HISS run on MgPd2Cu (P4/mmm), Pt substituting for Pd, 1 in 16 finished: density of states within about 0.4 eV of the Fermi level = 0.166 states/eV per atom
PBEsol run on ZrPd14Au (P4/mmm), neutral Pd vacancy (site 2 of 5), 32-atom cell finished: density of states within about 0.4 eV of the Fermi level = 1.168 states/eV per atom
r2SCAN+D3(BJ)-ATM run on D022 TaAl3 (I4/mmm) finished: density of states within about 0.4 eV of the Fermi level = 0.161 states/eV per atom
r2SCAN-L run on Ni2CuZn5 (I4/mmm), Cu-site Pd, 1 in 4 finished: density of states within about 0.4 eV of the Fermi level = 0.407 states/eV per atom
PBEsol run on Y4SbBi3 (P2/c) (remark: doubtful) finished: density of states within about 0.4 eV of the Fermi level = 0.160 states/eV per atom
LDA run on MgV2O4 (I41/amd), Sn substituting for V, 1 in 8 (remark: not the ground state) finished: density of states within about 0.4 eV of the Fermi level = 0.550 states/eV per atom, spin polarisation near the Fermi level = 78.39 %, net spin moment of the cell = 14.82 μB, largest spin moment on one atom = 2.029 μB
LDA run on Fe7GaAl4 (P-3m1) finished: density of states within about 0.4 eV of the Fermi level = 0.766 states/eV per atom, spin polarisation near the Fermi level = -36.09 %, largest spin moment on one atom = 2.289 μB
HSE06 run on ScHfPt4In2 (P-6m2), neutral In antisite on the Pt site (next to 1 Hf, 3 In, 4 Pt and 3 Sc), 32-atom cell finished: density of states within about 0.4 eV of the Fermi level = 0.360 states/eV per atom